First-principles data

We ran r2SCAN on an Er_Si center in Si (net charge +1, off-centre Er in the optimised geometry) (remark: rough, as its electronic state depends on the k-points; sensitive to a small gap between the defect's levels) and found that its stretching force constant between Er and Si (the 2 nearest Si among the neighbors of Er and of its starting site) is 6.6 eV/Å² and its stretching force constant between Er and Si (the 3rd to 4th nearest Si among the neighbors of Er and of its starting site) is 5.1 eV/Å².